According to r2SCAN+rVV10, rhombohedral Y3RuSb4 (#166) has a density of 6.65 g/cm³, an energy above the lowest-energy combination of other phases of 94 meV/atom, a cohesive energy per atom of 4.88 eV per atom and a N(EF) of 0.42 per eV per atom.
According to r2SCAN meta-GGA, tetragonal BaSnNbN3 (#107) has a cell volume per atom of 19.8 Å³/atom.
At the r2SCAN meta-GGA level, hexagonal calcium fluoride (CaF2) (#176) shows a calculated energy gap of 7.39 eV. When CaF2 (fluorite, Fm-3m) is measured, the band gap is 12.0 eV.
At the r2SCAN+rVV10 level, ZrW2N4 (P-31m) shows a cell volume per atom of 11.3 Å³/atom.
According to r2SCAN+U, orthorhombic NiSc3O6 (#73) (remark: the magnetic order is undecided) has a largest site-resolved magnetic moment of 1.04 μ_B, a magnetization of 0.00 T and a magnetic energy difference ΔE = E_other − EFM (lowest-energy other order) of 0.0 meV per magnetic atom.
At the r2SCAN+DMFT at 600 K with a fixed double counting level, orthorhombic La4Mn3AlSi4B12 (#21) (double counting: fixed, kelvin: 600) shows a magnetic-ion PDOS normalized to the total DOS at the poorer DMFT gap edge (0 when the gap is absent or determined by a wide band) of 0.00 %.
At the HSE06 hybrid DFT level, orthorhombic K3TiTe3 (#64) shows a calculated energy gap of 2.20 eV.
According to r2SCAN+rVV10, orthorhombic NbCo3P2 (#59) has a magnetic moment per atom of 0.26 μ_B/atom.
According to r2SCAN meta-GGA, TiNi (Cc) (remark: the magnetic order is undecided) has a magnetic moment per atom of 0.00 μ_B/atom.
According to r2SCAN+rVV10, triclinic IrO(AsO4) (#1) has a calculated lowest direct bandgap of 0.28 eV.
According to r2SCAN+rVV10, monoclinic Au5Se2 (#11) (spin polarization neglected) has a cell volume per atom of 20.8 Å³/atom.
According to r2SCAN+U, triclinic DyNiPtO4 (#2) (remark: 4f moments left out; the magnetic order is undecided) has a largest site-resolved magnetic moment of 1.24 μ_B, a magnetization of 0.08 T, an abs((N_↑ − N_↓)/(N_↑ + N_↓)) at EF of 41 % and a magnetic energy difference ΔE = E_other − EFM (lowest-energy other order) of 1 meV per magnetic atom.
According to r2SCAN meta-GGA, Cu5NiAl6Se12 (Pmm2) (remark: the magnetic order is undecided) has a largest site-resolved magnetic moment of 0.90 μ_B, a magnetization of 0.02 T, an abs((N_↑ − N_↓)/(N_↑ + N_↓)) at EF of 100 % and a magnetic energy difference ΔE = E_other − EFM (lowest-energy other order) of 2 meV per magnetic atom.
At the r2SCAN meta-GGA level, NaSr3Nb6W3Te3O36 (P-3m1) shows a density of 5.43 g/cm³, an energy above the lowest-energy combination of other phases of 121 meV/atom, a cohesive energy per atom of 5.76 eV per atom and a N(EF) of 0.03 per eV per atom.
According to r2SCAN meta-GGA, trigonal MgMnVO3 (#156) has a density of 4.95 g/cm³, an energy above the lowest-energy combination of other phases of 87 meV/atom and a cohesive energy per atom of 5.37 eV per atom.
At the r2SCAN+U level, trigonal Cu3FeSc3RhO9 (#156) shows a magnetization allowing for noncollinear spins of 0.00 T and a net magnetic moment per magnetic atom with unconstrained spin directions of 0.00 μ_B.